crystal  theory  remark  permeation barrier across the sheet, referenced to the landing site [eV]
one Ta atom on a free-standing h-BN monolayer with a four-atom vacancy (one B atom plus its three nearest neighbors removed)  rev-vdW-DF2 on r2SCAN+rVV10 geometries  not checked against measurements; leaving the opening costs more  0.02